Computed values

An F atom (bonded to 3 La of the surface; F-surface La 2.51 to 2.62 Å; one of 2 alike) of reacted hexafluorobutadiene (split into 3 × F (on La) and C4F3 (on La and O)) on bare hexagonal La2O3(0001) surface (coverage 0.83 per nm²) was studied in HSE06 ΔSCF on r2SCAN+rVV10 geometries (remark: its lab check passed, but had no case like this; other products may be lower; a little less sure, as it converged slowly), where its F 1s BE (vs. E_vac of the adsorbate-free surface, one-point calibration to experiment) equals 688.07 eV.

A Ga atom (bonded to 5 O; 3.65 Å from the defect) at an O vacancy holding one H (charge +1; as H on metal; the missing O was bonded to 3 Ga; nearest metals Ga at 1.7 Å, Ga at 1.9 Å, Ga at 2.8 Å, Ga at 2.9 Å and Ga at 3.2 Å) in Ga2O3 in the amorphous phase was studied in LAK on r2SCAN geometries (remark: such values missed their lab check; a learned potential made the glass), where its ⁷¹Ga quadrupolar coupling constant C_Q equals -13.7 MHz.

Within HISS, an O vacancy defect near the interface of an amorphous Al2O3 film with a β-Ga2O3(-201) substrate (3.7 Å into the amorphous Al2O3 from interface 1, at a site bonded to 3 Al) (remark: one site in one model; a metastable level in HSE06; the same calculation in HSE06 missed its lab check) is found to have a (+1/0) defect level above EV of β-Ga2O3 of 4.94 eV.

the reaction of WO2Cl2 with HBr to form WO2BrCl and HCl in the gas phase was studied in ωB97X-D3(BJ), where its ΔS of reaction at 1 bar and 298 K equals 4.6 J/(mol K) and its zero-point energy difference (products minus reactants) equals 0.7 kJ mol⁻¹.

Within optB88-vdW//rev-vdW-DF2, iodine loss from adsorbed SiBr3I (SiBr3I* → SiBr3* + I*) on the Si/Ti-terminated C54-TiSi2(131) slab with bulk axes a < b < c (remark: the same calculation in rev-vdW-DF2 missed its lab check; it probably has a faster way to split; no saddle, as the path falls straight to the products; the top lies below the separated reactants or products) is found to have a top of the proposed energy profile, with the gas-phase reactant as the zero of energy of -2.67 eV.

The band of the bend of CH bonded to two C and O (mixed with the umbrella of CH3 bonded to C; 2 modes per cell) at the reacting site before the step O-AlMe(OiPr)* + H2O → O-Al(OH)(OiPr)* + CH4 (earlier: AlMe2(OiPr) monomer binds at O-H and loses Me as CH4) on amorphous InGaZnO4 with 6.9 OH/nm² (1.2 nm² cell) was studied in PBEsol (remark: not checked against measurements; one small patch, and a learned potential made the glass; rough, from few k-points), where its integrated IR absorption intensity per cell, summed over both in-plane polarisations equals 5.3 km/mol.

the ethyl-to-ethylene step CpRu(CO)2Et* → CpRu(CO)2(C2H4)* + H* on Ru(10-15) with a precoverage of 4.1 C2H5 per square nanometre (1.69 nm² cell) was studied in harmonic transition-state theory on rev-vdW-DF2 (remark: this method missed its lab check on clean surfaces' barriers; may be too fast, as any rise to the separated fragments isn't counted), where its log10(k1/s⁻¹), forward step, T = 200 °C equals 2.2, its log10(k1/s⁻¹), forward step, T = 300 °C equals 4.1 and its log10(k1/s⁻¹), forward step, T = 400 °C equals 5.4.

Within HSE06+D3(BJ), H interstitial near the interface between h-BN and monolayer WSe2 (0.5 Å into the monolayer WSe2 from interface 2, bonded to 1 N at charge +1, bonded to 1 B at charge -1) (remark: one site in one model; a metastable level; includes a wider rearrangement of the stack; not converged with the cell's size; this method missed its lab check; includes rebonding) is found to have a vertical trap level above EV of monolayer WSe2 for charge 0 to +1 of 0.27 eV, an E_rel (q: 0 → +1, after the vertical transition) of 1.31 eV and a configuration coordinate displacement ΔQ for the +1/0 transition of 3.5 amu^½ Å.

surface-bound SiF3N(CH3)2 on silicon-terminated Mo5Si3(110) was studied in RPBE//rev-vdW-DF2 (remark: the same calculation in rev-vdW-DF2 missed its lab check), where its Ead (negative = bound) equals 0.22 eV and its E_form relative to CH4, NH3, SiH4, HF and H2 gases equals -1.43 eV.

Within HSE06-D3(BJ)//r2SCAN+rVV10, the reaction AsH2C(CH3)3(g) + CH3* → AsHC(CH3)3* + CH4(g) (exchange with a surface group; the molecule's H atom bonds to the surface group's C atom, and the rest of the molecule stays on the surface) at a surface In atom on otherwise clean (110)-oriented InP surface (a neighbouring P bears H, 1.47 nm² cell) (remark: not checked against measurements) is found to have a barrier height referenced to the adsorbed state of 1.12 eV, a relative energy of the transition state (zero = separated reactants) of -0.20 eV and an activation energy of the reverse reaction starting from the adsorbed products of 1.36 eV.

Within HSE06, substitutional Fe on the Mg site in magnesium oxide (charge +2, spin 2, about D4h symmetry, nucleus: Mg with 6 O at 2.06 to 2.14 Å, 3.01 Å from the atom with the most spin, mean of 4 alike) (remark: the isotropic part lacks core polarization) is found to have an isotropic HFCC of magnesium-25 of -0.36 MHz and a ²⁵Mg axial hyperfine parameter b (A∥ = a + 2b) of -0.19 MHz.

Within PBEsol ΔSCF on r2SCAN geometries, a Ti atom (bonded to 1 H at 1.96 Å, 2 C at 2.07 Å and 2 Al at 2.86 to 2.99 Å; bonded to the added H; 2.2 Å into the electrode from the electrode's other outer plane) at interstitial H (4.0 Å into the electrode from the electrode's outer plane) in a stack of amorphous HfO2 between Ti3AlC(001) electrodes (remark: atoms' shifts narrowly missed their lab check; one small model of the interface; the stack's own moments are left out) is found to have a Ti 2p3/2 core-electron binding energy (CEBE) from the Fermi level, with one-line calibration to experiment of 454.55 eV, a ΔEB(Ti 2p) relative to the electrode-interior average without the defect of -0.06 eV, an initial-state (IS) core-level shift ΔEIS of Ti 2p, with the mean binding energy inside the electrode of the defect-free system taken as zero of -0.07 eV and a final-state shift ΔE_final(Ti 2p) from the defect-free electrode-interior average of 0.01 eV.